First-principles data

- VNiSi [Pnma], -2.4% uniaxial strain along [001]: DFT-r2SCAN maximum first-shell bond length around silicon 2.552 Å, average strain perpendicular to the loading direction 0.786 %
- TiCoRhSi [Cmmm]: DFT-r2SCAN maximum first-shell bond length around silicon 2.890 Å
- MgGaSiN3 [Cc], -1% biaxial strain in the (001) plane: DFT-HSE06 maximum first-shell bond length around silicon 1.776 Å, (001) out-of-plane strain 0.609 %
- Ni2Si [Pnma], -2.25% biaxial strain in the (100) plane: DFT-r2SCAN maximum first-shell bond length around silicon 2.883 Å, (100) out-of-plane strain 3.609 %
- coesite (SiO2) [C2/c], +1.6% biaxial strain in the (010) plane: DFT-HSE06 maximum first-shell bond length around silicon 1.627 Å, (010) out-of-plane strain -0.889 %
- GeSi4C [Imm2], +0.8% uniaxial strain along [010]: DFT-r2SCAN maximum first-shell bond length around silicon 2.405 Å, average strain perpendicular to the loading direction -0.177 %
- Co3Ni3Ge2Si4 [Pm], at 8 GPa: DFT-r2SCAN maximum first-shell bond length around silicon 2.663 Å, relative change in volume ΔV/V0 -3.910 %
- SnGe4Si7 [Cm], -3% biaxial strain in the (010) plane: DFT-PBEsol maximum first-shell bond length around silicon 2.508 Å, (010) out-of-plane strain 1.894 %
- Al2SiO5 [Pnnm]: DFT-r2SCAN maximum first-shell bond length around silicon 1.644 Å
- HfNb2Pd15Si3 [Cmmm], +1.6% uniaxial strain along [010]: DFT-r2SCAN maximum first-shell bond length around silicon 2.461 Å, average strain perpendicular to the loading direction -0.538 %
- NiSi2P3 [Imm2]: DFT-r2SCAN maximum first-shell bond length around silicon 2.271 Å
- ordered Sn0.45Ge0.15Si0.4 [C2], +1% uniaxial strain along [001]: DFT-r2SCAN maximum first-shell bond length around silicon 2.619 Å, average strain perpendicular to the loading direction -0.284 %
- anticotunnite Mg2Si, at 8 GPa: DFT-r2SCAN maximum first-shell bond length around silicon 2.943 Å, relative change in volume ΔV/V0 -10.16 %
- Y2Re2CSi2 [C2/m], at 12 GPa: DFT-r2SCAN maximum first-shell bond length around silicon 2.443 Å, relative change in volume ΔV/V0 -6.657 %
- Mg2Ni2Si3 [C2/m], at 8 GPa: DFT-r2SCAN maximum first-shell bond length around silicon 2.917 Å, relative change in volume ΔV/V0 -5.686 %
- TiIrSi [Pnma], at 15 GPa: DFT-r2SCAN maximum first-shell bond length around silicon 2.666 Å, relative change in volume ΔV/V0 -5.703 %
- RuCo2GeSi2 [Amm2]: DFT-PBEsol maximum first-shell bond length around silicon 2.884 Å
- GeSiC3 [Imm2], at 5 GPa: DFT-r2SCAN maximum first-shell bond length around silicon 1.897 Å, relative change in volume ΔV/V0 -2.189 %
- NiSi [Pmmn]: DFT-r2SCAN maximum first-shell bond length around silicon 2.373 Å
- MgSiO3 post-perovskite [Cmcm], -1.2% uniaxial strain along [100]: DFT-HSE06 maximum first-shell bond length around silicon 1.791 Å, average strain perpendicular to the loading direction 0.129 %
- Zr3MoRu2Si3 [Amm2]: DFT-r2SCAN maximum first-shell bond length around silicon 2.824 Å
- ZnSiP2 [Pna21], +0.75% uniaxial strain along [100]: DFT-HSE06 maximum first-shell bond length around silicon 2.265 Å, average strain perpendicular to the loading direction -0.169 %
- Ba3Ge2Si2 [Immm], at 1.5 GPa: DFT-r2SCAN maximum first-shell bond length around silicon 2.468 Å, relative change in volume ΔV/V0 -3.363 %
- URh2Si2 [Fmmm], +1.5% biaxial strain in the (110) plane: DFT-PBEsol maximum first-shell bond length around silicon 2.407 Å, (110) out-of-plane strain -0.674 %
- Ti6Si2BC [C2/m], -1% biaxial strain in the (001) plane: DFT-r2SCAN maximum first-shell bond length around silicon 3.313 Å, (001) out-of-plane strain 0.555 %
- CuAg3Hg2Si2S8 [P1]: DFT-HSE06 maximum first-shell bond length around silicon 2.151 Å
- LaRuPbSi [P21/m], +1% uniaxial strain along [010]: DFT-r2SCAN maximum first-shell bond length around silicon 2.739 Å, average strain perpendicular to the loading direction -0.284 %
- orthorhombic TiNiSi [Pnma], +2% uniaxial strain along [100]: DFT-r2SCAN maximum first-shell bond length around silicon 2.631 Å, average strain perpendicular to the loading direction -0.505 %
- GeSi2O6 [C222], +0.8% biaxial strain in the (001) plane: DFT-r2SCAN maximum first-shell bond length around silicon 1.614 Å, (001) out-of-plane strain -0.993 %
- CSi5 [C222], +4.5% biaxial strain in the (010) plane: DFT-r2SCAN maximum first-shell bond length around silicon 2.379 Å, (010) out-of-plane strain -3.481 %
- wurtz-stannite MgCu2SiSe4: DFT-r2SCAN maximum first-shell bond length around silicon 2.300 Å
- CuSiO3 [Pmma]: r2SCAN+D3(BJ) (remark: not the ground state) maximum first-shell bond length around silicon 1.663 Å